Computed values

compound  symmetry  theory  wavelength of the reflectance dip [nm]  reflectivity at the bottom of the spectral dip [%]
tetragonal LaTa₂Ru₃  P4/mmm, no. 123  r2SCAN meta-GGA  490  52